Simulation summary

TiCo4Pt intermetallic in No. 216 by RPA@PBEsol (remark: doubtful: it includes the strain energy of another functional's geometry) => formation enthalpy -0.28 eV per atom
zinc-blende SrO in F-43m by HSEsol => calculated band-gap energy 3.74 eV; vs observed: SrO (phase not stated): band gap 5.7 eV (indirect, approximate)